crystal, system, theory, remark, estimated outward kinetic energy of the ejected FH(OH₂) after a recoil of 1.436 eV [eV], estimated outward kinetic energy of the ejected FH(OH₂) after a recoil of 1.789 eV [eV], estimated outward kinetic energy of the ejected FH(OH₂) after a recoil of 1.913 eV [eV], estimated outward kinetic energy of the ejected HF after a recoil of 2.165 eV [eV]
α-cristobalite SiO₂(101) with 4.9 single silanols per nm² after addition of 3.7 HF per nm², "recoil ejection of HF from the surface, non-covalently held HF, kicked as one body along the outward surface normal, F depth 0.45 Å from the topmost atom, 1.63 nm² cell, 0 K", r2SCAN molecular dynamics, not checked against measurements, 0.04, 0.26, 0.29, 0.44